According to PBE+D3, LiBaGaP2 (100) in I-4m2 (7.9 Å thick layer) has a valence band maximum below the vacuum level of 3.95 eV.
At the r²SCAN level, ZrTiO4 (100) in Pmn2_1 (3.9 Å thick layer) shows a valence band maximum below the vacuum level of 7.90 eV.
At the PBE+D3(BJ) level, AgAlSSe (010) in Cc (4.2 Å thick layer) shows a valence band maximum below the vacuum level of 6.21 eV.
According to PBEsol, MgBe2As2 (11-20) in P-3m1 (15.1 Å thick layer) has a valence band maximum below the vacuum level of 4.45 eV.
According to PBE, ScY2AlO6 (11-20) in P-6m2 (7.1 Å thick layer) has a valence band maximum below the vacuum level of 5.11 eV.
At the TPSS level, the (110) surface of zinc-blende HgSe in F-43m (8.9 Å film) shows a valence band maximum below the vacuum level of 5.39 eV. Experiment gives HgSe (F-43m) an ionisation energy of 5.8 eV (photoelectric threshold).
At the SCAN level, a free-standing 2D crystal of Ge2SSe shows a valence band maximum below the vacuum level of 4.85 eV.
According to r²SCAN, MgZn2Te3 (100) in Imm2 (6.5 Å thick layer) has a valence band maximum below the vacuum level of 5.61 eV.
At the WC level, beta-BeO (001) (8.1 Å thick layer) shows a valence band maximum below the vacuum level of 6.77 eV.
At the LDA level, a free-standing 2D crystal of ZrNCl in R-3m (1-layer) shows a valence band maximum below the vacuum level of 6.92 eV.
At the PBE+rVV10L level, HfO2 (100) in P4_2/nmc (5.3 Å thick layer) shows a valence band maximum below the vacuum level of 4.50 eV.
According to LDA, t-ZrO2 (100) (9.0 Å thick layer) has a valence band maximum below the vacuum level of 5.47 eV.